Simulation summary

At the band alignment (HSE06, as a correction to r2SCAN+rVV10) level, a (0 0 1) slab of ordered Mg0.75Cd0.25S (I4/mmm, #139) (against: water) shows a HSE06 driving force for photocatalytic H₂ evolution at pH 7 of 0.61 eV, a band-edge overpotential for oxygen evolution χ(O₂) at pH 7 (HSE06) of 0.11 eV and a lower of the HER and OER driving forces at pH 7 for the most stable facet (HSE06) of 0.11 eV. At the band alignment (HSE06, as a correction to r2SCAN+rVV10) level, a (1 0 0) slab of MgAl2Te4 (I-4, #82) (atoms: as cut, against: water) shows a HSE06 driving force for photocatalytic H₂ evolution at pH 7 of 0.27 eV, a band-edge overpotential for oxygen evolution χ(O₂) at pH 7 (HSE06) of 1.44 eV and a HSE06 minimum band-edge margin for overall water splitting at neutral pH of 0.27 eV. According to band alignment (HSE06, as a correction to r2SCAN+rVV10), a (1 0 0) slab of Li2SiTeSe2 (Cmc2_1, #36) (against: water) has a HSE06 driving force for photocatalytic H₂ evolution at pH 7 of 0.96 eV, a band-edge overpotential for oxygen evolution χ(O₂) at pH 7 (HSE06) of 0.65 eV and a lower of the HER and OER driving forces at pH 7 for the most stable facet (HSE06) of 0.65 eV. According to band alignment (HSE06, as a correction to r2SCAN+rVV10), a (1 1 0) slab of zinc blende AlP (F-43m, #216) has a HSE06 driving force for photocatalytic H₂ evolution at pH 7 of 0.10 eV, a band-edge overpotential for oxygen evolution χ(O₂) at pH 7 (HSE06) of 0.94 eV and a lower of the HER and OER driving forces at pH 7 for the most stable facet (HSE06) of 0.10 eV.